Q: What does r2SCAN give for NdTaO4 [P21/c]?
A: The electron effective mass in a direction tilted 4 degrees from the perpendicular to the ab plane is 0.62 m0, the electron effective mass along b is 2.9 m0 and the effective mass of electrons at an angle of 4° to the crystallographic a axis is 4.1 m0.

Task: estimate the r2SCAN result for Ca2NF [I4_1/amd].
Answer: in-plane electron effective mass m*_ab 0.47 m0 and electron m* (∥ c) 0.31 m0

Q: What does r2SCAN+U give for Cs2LiMo3F12 (cesium lithium molybdenum fluoride) [R-3m]?
A: The in-plane electron effective mass m*_ab is 1.1 m0 and the electron m* (∥ c) is 1.8 m0.

Task: estimate the r2SCAN+rVV10 result for SbI3Cl8 [P-1].
Answer: electron m* at 21° relative to [10−1] 2.1 m0, electron m* at 19° relative to [101] 2.8 m0 and electron effective mass m_e* (10° off the b-axis) 4.8 m0

Task: estimate the r2SCAN+rVV10 result for CaIn2Se4 (calcium indium selenide) [Cmcm].
Answer: electron m* (∥ c) 0.15 m0, electron effective mass along [100] 0.27 m0 and electron effective mass along b 1.3 m0

Task: estimate the r2SCAN+rVV10 result for KVOCl4 [C2].
Answer: m_e* at 3° from c 1.9 m0, electron effective mass along b 22 m0 and conduction-band effective mass 3° off the bc-plane normal 28 m0

Q: What does r2SCAN give for Y3ScS6 (yttrium scandium sulfide) [R-3]?
A: The in-plane electron effective mass m*_ab is 2.9 m0 and the electron m* (∥ c) is 1.6 m0.

Q: What does r2SCAN+rVV10 give for C8H17BrN2 [P2_1]?
A: The electron effective mass along b is 1.1 m0, the effective mass of electrons at an angle of 4° to the crystallographic a axis is 1.9 m0 and the electron effective mass in a direction tilted 4 degrees from the perpendicular to the ab plane is 12 m0.

Task: estimate the r2SCAN result for CuMgF5 [Immm].
Answer: electron effective mass along [100] 1.1 m0, electron effective mass along b 11 m0 and electron m* (∥ c) 19 m0

Task: estimate the r2SCAN+U result for CaLaTi2O6 [P2].
Answer: electron effective mass in a direction tilted 5 degrees from the perpendicular to the ab plane 1.0 m0, effective mass of electrons at an angle of 5° to the crystallographic a axis 1.6 m0 and electron effective mass along b 1.9 m0

Q: What does r2SCAN+rVV10 give for MnSbS2Br [C2/m]?
A: The electron effective mass along b is 0.22 m0, the electron effective mass in a direction tilted 25 degrees from the perpendicular to the ab plane is 0.93 m0 and the electron m* at 11° relative to [10−1] is 5.8 m0.

Q: What does r2SCAN+rVV10 give for C9H7FeO4 [P-1]?
A: The electron m* at 15° relative to [10−1] is 5.5 m0 and the electron effective mass m* along a direction tilted 25° from the reciprocal axis b* is 10 m0.

Q: What does r2SCAN give for Tl2MoO4 [C2]?
A: The conduction-band effective mass 15° off the bc-plane normal is 1.4 m0, the m_e* at 15° from c is 3.8 m0 and the electron effective mass along b is 6.4 m0.

Q: What does r2SCAN give for CsRb2NpF6 (cesium rubidium neptunium fluoride) [C2/m]?
A: The effective mass of electrons at an angle of 14° to the crystallographic a axis is 0.51 m0, the electron effective mass along b is 0.53 m0 and the electron effective mass in a direction tilted 14 degrees from the perpendicular to the ab plane is 0.58 m0.

Task: estimate the r2SCAN+rVV10 result for ScUS4 (scandium uranium sulfide) [C2/m].
Answer: m_e* at 8° from c 4.1 m0, electron effective mass along b 8.6 m0 and conduction-band effective mass 8° off the bc-plane normal 16 m0

Task: estimate the r2SCAN result for Tl2PbMo2O8 (thallium lead molybdenum oxide) [R-3m].
Answer: in-plane electron effective mass m*_ab 1.3 m0 and electron m* (∥ c) 34 m0